{"compound": "orthorhombic Dy6Ni2Sn", "space_group": "Immm", "method": "DFT (r2SCAN)", "energy width of the hyperbolic regime [eV]": 0.00, "C*ab": 3, "CIELAB lightness": 77, "CIE a*": 3, "b* color value (+ yellow, − blue)": 2, "smallest principal value of ħω_p [eV]": 1.55}
{"compound": "tetragonal Tb2Mg", "space_group": "I4/mmm", "method": "DFT (r2SCAN)", "energy width of the hyperbolic regime [eV]": 0.00, "C*ab": 4, "CIELAB lightness": 80, "CIE a*": -1, "b* color value (+ yellow, − blue)": -4, "smallest principal value of ħω_p [eV]": 2.55}
{"compound": "tetragonal PdPt8", "space_group": "I4/mmm", "method": "DFT (r2SCAN)", "energy width of the hyperbolic regime [eV]": 0.00, "C*ab": 4, "CIELAB lightness": 90, "CIE a*": -1, "b* color value (+ yellow, − blue)": 4, "smallest principal value of ħω_p [eV]": 7.68}
{"compound": "TlSn3Te4", "space_group": "Cmmm", "method": "DFT (r2SCAN)", "energy width of the hyperbolic regime [eV]": 0.00, "C*ab": 3, "CIELAB lightness": 84.6, "CIE a*": 3, "b* color value (+ yellow, − blue)": 0.0, "smallest principal value of ħω_p [eV]": 3.49}
{"compound": "tetragonal Mg4Pt2GaGe", "space_group": "P-4m2", "method": "DFT (r2SCAN)", "energy width of the hyperbolic regime [eV]": 0.00, "C*ab": 3, "CIELAB lightness": 79, "CIE a*": 1, "b* color value (+ yellow, − blue)": -3, "smallest principal value of ħω_p [eV]": 3.67}
{"compound": "Y2Au", "space_group": "Pnma", "method": "DFT (r2SCAN)", "energy width of the hyperbolic regime [eV]": 0.00, "C*ab": 10, "CIELAB lightness": 77, "CIE a*": -3, "b* color value (+ yellow, − blue)": 9, "smallest principal value of ħω_p [eV]": 2.26}
{"compound": "monoclinic Ca4In3Ge4", "space_group": "C2/m", "method": "DFT (r2SCAN)", "energy width of the hyperbolic regime [eV]": 0.00, "C*ab": 3, "CIELAB lightness": 77.7, "CIE a*": 1, "b* color value (+ yellow, − blue)": -2, "smallest principal value of ħω_p [eV]": 2.38}
{"compound": "trigonal Mn2Fe3Al4", "space_group": "P-3m1", "method": "DFT (r2SCAN)", "energy width of the hyperbolic regime [eV]": 0.00, "C*ab": 7, "CIELAB lightness": 71.5, "CIE a*": 6, "b* color value (+ yellow, − blue)": -3, "smallest principal value of ħω_p [eV]": 5.28}
{"compound": "orthorhombic CaNiIn4", "space_group": "Cmcm", "method": "r2SCAN+rVV10", "energy width of the hyperbolic regime [eV]": 0.00, "C*ab": 3, "CIELAB lightness": 84, "CIE a*": 1, "b* color value (+ yellow, − blue)": 2, "smallest principal value of ħω_p [eV]": 4.22}
{"compound": "orthorhombic U2Ni3Si6", "space_group": "Cmmm", "method": "DFT (r2SCAN)", "energy width of the hyperbolic regime [eV]": 0.00, "C*ab": 2, "CIELAB lightness": 76, "CIE a*": 0.00, "b* color value (+ yellow, − blue)": 2, "smallest principal value of ħω_p [eV]": 1.35}
{"compound": "monoclinic Pd16B3", "space_group": "C2/c", "method": "DFT (r2SCAN)", "energy width of the hyperbolic regime [eV]": 0.00, "C*ab": 5, "CIELAB lightness": 81, "CIE a*": 0.00, "b* color value (+ yellow, − blue)": 5, "smallest principal value of ħω_p [eV]": 4.54}
{"compound": "cubic Nd3InC", "space_group": "Pm-3m", "method": "r2SCAN+rVV10", "energy width of the hyperbolic regime [eV]": 0.00, "C*ab": 4, "CIELAB lightness": 75.8, "CIE a*": 0.00, "b* color value (+ yellow, − blue)": -4, "smallest principal value of ħω_p [eV]": 1.67}